Simulation summary

At the r²SCAN+U level, Ba$_{16}$Mn$_{7}$TiO$_{32}$ (space group C2/m, No. 12) (remark: the magnetic order is undecided) shows a maximum atomic magnetic moment μ$_{max}$ of 2.63 Bohr magnetons, a μ_0M_s of 0.04 T and a ferromagnetic stabilization energy relative to the lowest competing magnetic order of -26 meV per magnetic atom. According to DFT-r2SCAN, ZrMnGe (space group Pnma) has a maximum atomic magnetic moment μ$_{max}$ of 3.46 Bohr magnetons, a μ_0M_s of 0.00 T, an abs((N_↑ − N_↓)/(N_↑ + N_↓)) at E$_{F}$ of 0.00 % and a ferromagnetic stabilization energy relative to the lowest competing magnetic order of -47 meV per magnetic atom. According to DFT-HSE06, Mn$_{3}$Ge$_{5}$Br$_{16}$ (space group C2/m, No. 12) (remark: the magnetic order is undecided) has a maximum atomic magnetic moment μ$_{max}$ of 4.57 Bohr magnetons, a μ_0M_s of 0.07 T and a ferromagnetic stabilization energy relative to the lowest competing magnetic order of 0.0 meV per magnetic atom. According to DFT-r2SCAN, La$_{2}$TiN$_{3}$ (space group Immm, No. 71) has a maximum atomic magnetic moment μ$_{max}$ of 0.21 Bohr magnetons, a μ_0M_s of 0.00 T and a ferromagnetic stabilization energy relative to the lowest competing magnetic order of -17 meV per magnetic atom. At the r²SCAN+U level, Tl2Mn3F8 (space group C2/m) (remark: the magnetic order is undecided) shows a maximum atomic magnetic moment μ$_{max}$ of 4.25 Bohr magnetons, a μ_0M_s of 0.76 T and a ferromagnetic stabilization energy relative to the lowest competing magnetic order of 0.0 meV per magnetic atom. At the DFT-r2SCAN level, Ti$_{7}$Co$_{16}$Ge$_{8}$Bi (space group Fm$\bar{3}$m, No. 225) shows a maximum atomic magnetic moment μ$_{max}$ of 1.26 Bohr magnetons, a μ_0M_s of 0.49 T, an abs((N_↑ − N_↓)/(N_↑ + N_↓)) at E$_{F}$ of 99 % and a ferromagnetic stabilization energy relative to the lowest competing magnetic order of 128 meV per magnetic atom. According to DFT-r2SCAN, ZnMnF$_{6}$ (space group R$\bar{3}$, No. 148) has a maximum atomic magnetic moment μ$_{max}$ of 2.44 Bohr magnetons, a μ_0M_s of 0.37 T and a ferromagnetic stabilization energy relative to the lowest competing magnetic order of 1 meV per magnetic atom. When it is measured, the saturation moment per atom is 0.359 μB (LiSbF6 type, 4.2 K, magnetization vs 1/H). According to DFT-r2SCAN, Y$_{2}$Fe$_{2}$Ni$_{15}$ (space group R$\bar{3}$m, No. 166) has a maximum atomic magnetic moment μ$_{max}$ of 2.99 Bohr magnetons, a μ_0M_s of 0.66 T, an abs((N_↑ − N_↓)/(N_↑ + N_↓)) at E$_{F}$ of 68 % and a ferromagnetic stabilization energy relative to the lowest competing magnetic order of 18 meV per magnetic atom.